Formula, Case, Functional, Remark, Result
Si–N bond-breaking reaction of SiF3-NHSiH3 (a cluster representing silicon nitride) with HF and HCl in water, "3 more waters included explicitly, 1 mol dm⁻³ etchant with its components already associated, proceeds associatively", DLPNO-CCSD(T)/CBS//B3LYP-D4 plus ωB97M-V/SMD solvation, this method missed its lab check, "ΔGRC relative to isolated reactants (T = 25 °C) 26.0 kJ/mol; first transition-state free energy referenced to the reactants at infinite separation (silicon–fluorine bond formation, 25 °C) 36.2 kJ/mol; free-energy difference at 25 °C (first intermediate, an adduct, minus separated reactants) 21.0 kJ/mol; Gibbs free energy of the second intermediate (adduct) relative to the separated reactants at 25 °C -26.9 kJ/mol; ΔG(25 °C) for separated reactants → TS3 (H transfer accompanying Si–O formation) -17.5 kJ/mol; G_rel of the 3rd intermediate (adduct, T = 25 °C, zero at isolated reactants) -44.2 kJ/mol"
cleavage of the Sn–O bond of the tin silicate cluster model Sn(OH)3-OSi(OH)3 by HF2⁻ in water, "explicit solvation by 3 further H2O, 1 mol dm⁻³ etchant, mechanism in which the metal first coordinates the new ligand", ωB97M-V/C-PCM//B3LYP-D4, "this method missed its lab check; includes the metal's uptake of water; the metal may hold too few waters; forms with a further bridge, which can be much lower, were left out", "ΔGRC relative to isolated reactants (T = 25 °C) -56.5 kJ/mol; first transition-state free energy referenced to the reactants at infinite separation (tin–fluorine bond formation, 25 °C) -17.0 kJ/mol; ΔG(INT1) at 25 °C relative to separated reactants (scissile bond intact, incoming non-water ligand coordinated to the metal) -93.6 kJ/mol; G_rel(TS2) at 25 °C (Sn–F bond making, isolated reactants = 0) -42.3 kJ/mol; ΔG(IM2) relative to isolated reactants (bond unbroken, new metal-bound group other than H₂O, T = 25 °C) -116.2 kJ/mol; Gibbs free energy change at 25 °C from the separated reactants to the third transition state (2 H transfers) -85.6 kJ/mol"